DFT results

Ca$_{2}$AlTaO$_{6}$ in Fm$\bar{3}$m, No. 225
functional: mBJ
reciprocal of the direction-averaged inverse hole effective mass: 1.380 mₑ
median photon energy hν for optical transitions: 10.03 eV

ZnAl$_{2}$SnN$_{4}$ in I$\bar{4}$2m, No. 121
functional: PBEsol
reciprocal of the direction-averaged inverse hole effective mass: 0.430 mₑ
G$_{VRH}$: 88.83 GPa
E$_{VRH}$: 227.9 GPa
C11: 239.5 GPa
C12: 142.0 GPa

CaAg$_{2}$SnTe$_{4}$ in I$\bar{4}$2m, No. 121
functional: EV93
reciprocal of the direction-averaged inverse hole effective mass: 0.378 mₑ

La$_{2}$In$_{2}$O$_{4}$I$_{3}$Br in I4mm, No. 107
functional: r²SCAN+D3(BJ)
remark: doubtful: two programs disagree under rev-vdW-DF2
reciprocal of the direction-averaged inverse hole effective mass: 0.592 mₑ

Ir$_{2}$SbAsS$_{2}$ in P2$_{1}$, No. 4
functional: r²SCAN
reciprocal of the direction-averaged inverse hole effective mass: 0.507 mₑ

potassium hexafluoroantimonate(V) (KSbF$_{6}$) in Fm$\bar{3}$m, No. 225, +0.5% [001] uniaxial strain
functional: LDA
remark: doubtful
reciprocal of the direction-averaged inverse hole effective mass: 8.943 mₑ

Na2ZnSnSe4 in I-42m, at 4 GPa
functional: WC
reciprocal of the direction-averaged inverse hole effective mass: 0.514 mₑ

keatite (silicon dioxide), -3% [110] uniaxial strain
functional: r²SCAN
remark: doubtful
reciprocal of the direction-averaged inverse hole effective mass: 2.794 mₑ

NaLi$_{2}$LaBi$_{2}$ in P$\bar{3}$m1, No. 164
functional: WC
remark: doubtful: the gap is so narrow that the bands may be inverted
reciprocal of the direction-averaged inverse hole effective mass: 0.279 mₑ

C22H18B2 in P21/c, at 2 GPa
functional: rVV10
reciprocal of the direction-averaged inverse hole effective mass: 2.487 mₑ

RbNa$_{2}$P in Pmmn, No. 59
functional: SCAN+rVV10
remark: doubtful
reciprocal of the direction-averaged inverse hole effective mass: 1.327 mₑ

MgMnTeO$_{6}$ in P312, No. 149, at a pressure of 6 GPa
functional: LDA
remark: not the ground state
reciprocal of the direction-averaged inverse hole effective mass: 2.777 mₑ
largest local magnetic moment (spin contribution): 2.549 Bohr magnetons

Cs3TlF4 in R3m
functional: PBEsol
reciprocal of the direction-averaged inverse hole effective mass: 1.225 mₑ

Pb3Cd2S5 in I4/mmm, +1.5% biaxial strain in the (100) plane
functional: PBEsol
remark: doubtful: the gap is so narrow that the bands may be inverted
reciprocal of the direction-averaged inverse hole effective mass: 0.216 mₑ

Li2SrGeS3Se in Cm
functional: WC
reciprocal of the direction-averaged inverse hole effective mass: 0.791 mₑ

Pb2CdBeS4 in P3m1
functional: WC
reciprocal of the direction-averaged inverse hole effective mass: 1.259 mₑ

C8H18N2Se4 in C2/m
functional: r²SCAN+D3(BJ)-ATM
reciprocal of the direction-averaged inverse hole effective mass: 2.356 mₑ

CdSn$_{3}$O$_{4}$ in P4mm, No. 99
functional: rev-vdW-DF2
reciprocal of the direction-averaged inverse hole effective mass: 0.906 mₑ

KBa2BiO5 in Immm, -0.5% biaxial strain in the (010) plane
functional: r²SCAN
remark: doubtful
reciprocal of the direction-averaged inverse hole effective mass: 1.842 mₑ

Ba$_{3}$GeS$_{4}$ in P4/mmm, No. 123
functional: r²SCAN
reciprocal of the direction-averaged inverse hole effective mass: 0.385 mₑ
median photon energy hν for optical transitions: 4.164 eV

Ba$_{3}$SSe$_{2}$ in Immm, No. 71, [001], [100] shear strain component = +3%
functional: vdW-DF-C09
reciprocal of the direction-averaged inverse hole effective mass: 0.478 mₑ

Li2GeTe3 in Cc
functional: HSE12
reciprocal of the direction-averaged inverse hole effective mass: 0.687 mₑ

RbAu$_{2}$PSe$_{4}$ in I222, No. 23, +2.25% (001) biaxial strain
functional: r²SCAN
reciprocal of the direction-averaged inverse hole effective mass: 0.695 mₑ
total energy per atom referenced to zero strain: 4.246 meV/atom
average of the two in-plane principal stresses (tension taken as positive): 1.004 GPa

CsBaHgBi in F-43m
functional: TM
reciprocal of the direction-averaged inverse hole effective mass: 0.330 mₑ